Calculations on MoWNbC<sub>3</sub> [P-6m2] (ordered P-6m2 structure with 14% unlike-atom pairs) with DFT (PBE) yield an enthalpy of formation of -0.2 eV/atom. With PET-MAD-S 1.6 (machine-learned potential), we obtain for Nb<sub>8</sub>AsP<sub>7</sub> [C2] an enthalpy of formation of -1.1 eV/atom. Calculations on Pb<sub>3</sub>Sn<sub>2</sub>Si<sub>3</sub> [Pm] with DFT-LDA yield an enthalpy of formation of 0.3 eV/atom. With DFT (r2SCAN), we obtain for Zr<sub>2</sub>Hf<sub>2</sub>GeO<sub>10</sub> [R-3m] (remark: doubtful: it includes the strain energy of another functional's geometry) an enthalpy of formation of -3.2 eV/atom. Calculations on Mg4SSeTe2 [#6] with DFT (PBEsol) yield an enthalpy of formation of -1.0 eV/atom. Calculations on BiLiCa [P4/nmm] with RPBE+D3 yield an enthalpy of formation of -0.9 eV/atom. Calculations on Ga<sub>4</sub>InAsSb<sub>4</sub> [R3m] with DFT (PBEsol) yield an enthalpy of formation of -0.1 eV/atom. Calculations on GaZn<sub>2</sub>Tb [Fm-3m] with DFT (PBEsol) yield an enthalpy of formation of -0.3 eV/atom. Calculations on NiCo<sub>4</sub>Si<sub>10</sub> [C2/m] with DFT-LDA (remark: doubtful: it includes the strain energy of another functional's geometry) yield an enthalpy of formation of -0.6 eV/atom. Calculations on NiPdGe<sub>2</sub> [Pmc2<sub>1</sub>] with SevenNet-l3i5 (machine-learned potential) yield an enthalpy of formation of -0.4 eV/atom. With TPSS, we obtain for MoZrSiGe [Pmmm] (remark: doubtful: it includes the strain energy of another functional's geometry) an enthalpy of formation of -0.3 eV/atom. With BLYP, we obtain for In<sub>3</sub>Sc<sub>3</sub>YN<sub>7</sub> [R3m] (remark: doubtful: it includes the strain energy of another functional's geometry) an enthalpy of formation of -1.0 eV/atom. With MACE-MPA-0 (machine-learned potential), we obtain for MoW<sub>2</sub>Si<sub>6</sub> [C2/m] an enthalpy of formation of -0.4 eV/atom. Calculations on IrTa<sub>3</sub>Si<sub>4</sub> [Pm] with DFT (r2SCAN) yield an enthalpy of formation of -0.3 eV/atom. With optB88-vdW, we obtain for AlScYN<sub>3</sub> [P3m1] an enthalpy of formation of -1.7 eV/atom. Calculations on BaH<sub>2</sub> [P4<sub>2</sub>/mnm] with DFT (PBE) yield an enthalpy of formation of -0.4 eV/atom. In experiments on BaH2 (Pnma), the formation enthalpy is -40.96 kcal/mol (298 K). With PET-OMat-S (machine-learned potential), we obtain for K<sub>2</sub>SeBr<sub>6</sub> [Fm-3m] an enthalpy of formation of -1.0 eV/atom. Calculations on a sheet of SbP with PET-MAD-S 1.6 (machine-learned potential) (remark: doubtful: it relaxed to a cell whose proportions differ from the given one's by over 8%) yield an enthalpy of formation of 0.1 eV/atom. Calculations on Nb<sub>2</sub>AsP [P1] with r²SCAN+rVV10 (remark: doubtful: it includes the strain energy of another functional's geometry) yield an enthalpy of formation of -0.9 eV/atom. With DFT (r2SCAN), we obtain for Zr<sub>3</sub>SiO<sub>8</sub> [Amm2] an enthalpy of formation of -3.3 eV/atom. With r²SCAN+rVV10, we obtain for MgTi [P-6m2] (remark: doubtful: it includes the strain energy of another functional's geometry) an enthalpy of formation of 0.2 eV/atom. Calculations on GeSi2 [P3m1] with DFT (PBEsol) yield an enthalpy of formation of 0.0 eV/atom. Calculations on CuZr [Pm-3m] with DFT (PBEsol) yield an enthalpy of formation of -0.1 eV/atom. With r²SCAN+D3(BJ), we obtain for AlGa<sub>2</sub>B<sub>3</sub>As<sub>6</sub> [Amm2] (remark: doubtful: it includes the strain energy of another functional's geometry) an enthalpy of formation of 0.6 eV/atom.